Calculated properties

## α-quartz silicon dioxide in P3₂21, F interstitial, spin magnetic moments of 0 and 1 μB in charge states +1 and 0, respectively, metastable in charge state +1
DD-r²SCAN + one-dimensional multiphonon theory with HSE06 coupling results
remark: the same atoms are lower as another defect; one vibration describes it poorly; from an extrapolated curve; other routes probably dominate; such values missed their lab check badly, and real capture can be far faster
electron capture cross section by direct multiphonon emission at 300 K for the defect in charge state +1: 4.1e-17 cm²

## wurtzite zinc(II) oxide, Cr-for-Zn substitution, N↑ − N↓ equivalent to 2 μB at q = +2 and 3 μB at q = +1
r²SCAN + one-dimensional multiphonon theory with HSE06 coupling results
remark: from an extrapolated curve; other routes probably dominate; such values missed their lab check badly, and real capture can be far faster
electron capture cross section by direct multiphonon emission at 300 K for the defect in charge state +2: 1.2e-17 cm²

## ordered Hf₀.₅Zr₀.₅O₂ in Pc, Al–H complex (Al_Zr–Hᵢ), N↑ − N↓ equivalent to 1 μB at q = +1 and 0 μB at q = 0
HSE06 + one-dimensional multiphonon theory results
remark: the same atoms are lower as another defect; the host also self-traps holes; from an extrapolated curve; such values missed their lab check badly, and real capture can be far faster
direct multiphonon hole capture cross-section at 300 K, charge state 0: 4.7e-17 cm²
direct multiphonon hole capture cross-section at 150 K, charge state 0: 4.5e-18 cm²
direct multiphonon hole capture cross-section at 450 K, charge state 0: 1.4e-16 cm²
direct multiphonon hole capture coefficient at 300 K for the defect in charge state 0: 3.5e-10 cm³/s
apparent activation energy Eσ for hole capture at charge 0, from the cross-section near 300 K: 0.08 eV

## 4H-silicon carbide in P6₃mc, As–H complex (As_Si–Hᵢ), Si site with quasi-cubic stacking, spin magnetic moments of 1 μB in the +1 charge state and 0 μB in the 0 charge state, with the 0 state in a metastable atomic configuration
r²SCAN + one-dimensional multiphonon theory with HSE06 coupling results
remark: one charge is never the lowest (negative U); such values missed their lab check badly, and real capture can be far faster
direct multiphonon hole capture cross-section at 300 K, charge state 0: 3.4e-15 cm²

## monoclinic hafnium dioxide in P2₁/c, N–N complex (N_O–N_O), 3-fold Hf-coordinated O site (mean distance 2.08 Å) and 3-fold Hf-coordinated O site (mean distance 2.08 Å), total magnetic moment 1 μB for q = +3 and 2 μB for q = +2, metastable configuration for q = +2
HISS + one-dimensional multiphonon theory with HSE06 coupling results
remark: it has rearranged away from the named sites; the host also self-traps holes; the repulsion is overstated; depends on where the coupling is taken; such values missed their lab check badly, and real capture can be far faster
direct multiphonon hole capture cross-section at 300 K, charge state +2: 1.3e-22 cm²

## diamond cubic Si in Fd-3m, Zn on Si's site next to interstitial Na, net spin 1 μB at charge 0 and 0 μB at charge -1
r²SCAN + one-dimensional multiphonon theory with HSE06 coupling results
remark: less sure for a partly filled level; depends on the cell's size; from an extrapolated curve; other routes probably dominate; such values missed their lab check badly, and real capture can be far faster
electron capture cross section by direct multiphonon emission at 300 K for the defect in charge state 0: 2.8e-23 cm²

## corundum (aluminium oxide), Cu interstitial, spin magnetic moments of 1 and 0 μB in charge states 0 and -1, respectively, metastable in charge state -1
DD-r²SCAN + one-dimensional multiphonon theory with HSE06 coupling results
remark: one charge is never the lowest (negative U); one vibration describes it poorly; near or past the s-wave limit, so it only shows fast capture; such values missed their lab check badly, and real capture can be far faster
electron capture cross section by direct multiphonon emission at 300 K for the defect in charge state 0: 5.9e-13 cm²

## wurtzite AlN in P63mc, Ge on Al's site next to a vacancy of N, net spin 1 μB at charge -1 and 0 μB at charge -2, in a metastable form at charge -1
HSE06 + one-dimensional multiphonon theory results
remark: one charge is never the lowest (negative U); other routes probably dominate; depends on where the coupling is taken; such values missed their lab check badly, and real capture can be far faster
electron capture cross section by direct multiphonon emission at 300 K for the defect in charge state -1: 2.8e-20 cm²
electron capture cross section by direct multiphonon emission at 150 K for the defect in charge state -1: 5e-21 cm²
electron capture cross section by direct multiphonon emission at 450 K for the defect in charge state -1: 6.7e-20 cm²
Cn (300 K, direct multiphonon capture, defect charge q = -1 before capture): 6e-13 cm³/s
Eσ for electron capture near 300 K, initial charge state q = -1: 0.06 eV